{"formula": "orthorhombic cesium perrhenate", "xc": "PBE0", "high-frequency dielectric constant": 2.33, "lowest optical phonon frequency ω_opt(Γ) [cm-1]": -10, "maximum phonon frequency ω_max at Γ (with NAC) [cm-1]": 1032}
{"formula": "TlBiPo₂", "sg": "R-3m", "xc": "HSE06", "remark": "without spin-orbit coupling", "theoretical bandgap energy [eV]": 0.11}
{"formula": "(1 0 1) Pt₈Te surface", "sg": "I4/mmm", "xc": "r2SCAN+rVV10", "surface formation energy [J m⁻²]": 1.45}
{"formula": "2H-niobium diselenide", "xc": "r2SCAN", "ρ [g/cm3]": 5.91, "formation energy with respect to competing phases [meV per atom]": -57, "cohesive energy of the solid [eV/atom]": 4.84, "total density of states (TDOS) at EF [per eV per atom]": 0.29, "observed": "density = 6.28 g/cm³"}
{"formula": "ScSiS₃", "sg": "P-31m", "xc": "G0W0 from r2SCAN, with spin-orbit coupling where it matters, averaged at 300 K, over all directions", "⟨mh*⟩ (G₀W₀) [m₀]": 2.00}
{"formula": "cubic perovskite BaNbO3", "sg": "Pm-3m", "case": "spin-orbit: if heavy", "xc": "r2SCAN with the coupling to phonons", "Sommerfeld coefficient γ (r2SCAN, SOC-corrected where applicable) [mJ/(mol K²)]": 3.53}
{"formula": "distrontium iridium tetroxide (Sr₂IrO₄)", "sg": "P-62m", "xc": "r2SCAN", "theoretical bandgap energy [eV]": 0.27, "observed": "Sr2IrO4 (I41/acd): band gap = 0.62 eV (approximate value)"}
{"formula": "silicon dioxide (SiO₂)", "sg": "Ia-3d", "xc": "r2SCAN", "B0 [GPa]": 101, "observed": "SiO2 (amorphous, silica glass): bulk modulus = 37 GPa"}